Computed values

When Fm-3m Pt(100) on F-43m YNiSb(110), fit 3 is calculated with r2SCAN+rVV10 with HSE06 band edges (remark: this method failed a lab check: a barrier's change between two metals on one substrate), the electron barrier is 0.176 eV and the hole barrier is 0.225 eV.

When Au(100) on a Ba$_3$P$_{14}$(010) substrate is calculated with r2SCAN+rVV10 with HSE06 band edges (remark: this method failed a lab check: a barrier's change between two metals on one substrate), the electron barrier is 0.977 eV and the hole barrier is 1.46 eV.

When Ca(111) on a rhombohedral InSe(0001) substrate is calculated with r2SCAN+rVV10 with HSE06 band edges (remark: this method failed a lab check: a barrier's change between two metals on one substrate), the electron barrier is 0.960 eV and the hole barrier is 0.164 eV.

When P63/m Nb3S4(11-20) on P63/mmc ScAl3C3(10-10) is calculated with r2SCAN+rVV10 with HSE06 band edges (remark: this method failed a lab check: a barrier's change between two metals on one substrate), the electron barrier is 0.149 eV and the hole barrier is 0.581 eV.